First-principles data

With optB86b-vdW, we obtain for an antiparallel bilayer of HfSe2 sliding from AbC AcB to AbC BaC stacking (under a vertical pressure of 8 GPa, sites lettered from the bottom, anions in capitals) (remark: not checked against measurements; sensitive to the choice of valence shells) a shear domain wall energy γDW from the Frenkel-Kontorova model of 1.371 eV/nm, a line energy of a tensile domain wall in the Frenkel-Kontorova model of 2.150 eV/nm and a tensile domain wall width (Frenkel-Kontorova model) of 3.26 nm.